When a Ta<sub>Ti</sub> center (5-fold site) in titanium phosphide Ti<sub>5</sub>P<sub>3</sub> (space group P6<sub>3</sub>/mcm) (on 1 of 20 sublattice sites) is calculated with PBEsol, the DOS within ~0.4 eV of E<sub>F</sub> is 0.840 states/eV per atom. We ran r2SCAN on the (100) surface plane of W-Mo compound W<sub>5</sub>Mo<sub>7</sub> (space group C2/m) (t<sub>film</sub> = 6.7 Å) and found that its calculated energy gap is 0.00 eV. When a Ru<sub>Fe</sub> center in manganese iron silicide MnFeSi<sub>2</sub> (space group P4/mmm) (on 1 of 8 sublattice sites) is calculated with LDA, the DOS within ~0.4 eV of E<sub>F</sub> is 0.716 states/eV per atom. When the Fe-Co-Al compound FeCoAl<sub>2</sub> (space group Pmma) is calculated with LDA, the DOS within ~0.4 eV of E<sub>F</sub> is 0.790 states/eV per atom, the spin polarization around the Fermi energy is -34.57 % and the maximum atom-resolved spin moment is 0.530 Bohr magnetons. We ran r2SCAN on the (100) surface plane of gold indium tin antimonide Au<sub>4</sub>InSnSb<sub>2</sub> (space group I4/mmm) (t<sub>film</sub> = 11.3 Å) (remark: doubtful) and found that its DOS within ~0.2 eV of E<sub>F</sub> is 0.409 states/eV per atom. We ran HSE06 on the (100) surface plane of Ru-Ir-Co compound Ru<sub>4</sub>Ir<sub>4</sub>Co (space group I4/mmm) (t<sub>film</sub> = 8.0 Å) and found that its DOS within ~0.2 eV of E<sub>F</sub> is 0.667 states/eV per atom, its spin polarization around the Fermi energy is -13.03 % and its maximum atom-resolved spin moment is 2.257 Bohr magnetons. We ran r²SCANh on Cd<sub>2</sub>OSe (space group I-42d) and found that its calculated energy gap is 0.84 eV. We ran r²SCAN+D3(BJ)-ATM+SOC on the (001) surface plane of GeTe<sub>2</sub> (germanium ditelluride) (space group C2/c) (t<sub>film</sub> = 20.1 Å) and found that its IP is 5.33 eV.